First-principles data

Mg2NiSi (P63/mmc, No. 194), (11-20) face, 8.2 Å slab; LDA; density of states within about 0.2 eV of the Fermi level: 0.265 states/eV per atom
ZnSn2Bi (R3m, No. 160); r2SCAN; formation energy: 0.2 eV/atom
stannite Cu2CdSnS4 (I-42m, No. 121), Te incorporated on the Cu sublattice, 1/8 substitution; N12-SX (remark: doubtful); net spin moment of the cell: 0.001 μB; largest spin moment on one atom: 0.002 μB
Ti4FeNi (P4/mmm, No. 123); PBEsol; lowest optical phonon at the zone centre (negative if imaginary): 104.3 cm⁻¹
Ta2Nb5 (I4/mmm, No. 139), neutral vacant Ta site, 35-atom supercell; r2SCAN; density of states within about 0.4 eV of the Fermi level: 1.295 states/eV per atom
Fe (Fm-3m, No. 225), (111) face, 7.9 Å slab; PET-OMat-S (machine-learned potential); surface energy: 2.5 J/m2 [expt.: Fe (phase not stated): mean surface energy = 1.95 J/m² (crystal-vapor)]
Be4FeSi (F-43m); r2SCAN; formation energy: -0.2 eV/atom
LaHO2 (P21/m); mBEEF; formation energy: -2.8 eV/atom
ScTi3 (Pmmn), (001) surface, 5.2 Å film; HISS; theoretical band gap: 0.0 eV
Y3GaO (Cmcm), Al substituting for Ga, 1 in 6; r2SCAN; substitution energy: 0.6 eV
Ag3Cu3Pt (Cmcm, No. 63); r2SCAN; energy of mixing from Ag3Cu4 and Ag3Pt4 in the I4/mmm structure: -69.95 meV/atom
BaAg2SnS2Se2 (C2, No. 5); HSE06; formation energy: -0.9 eV/atom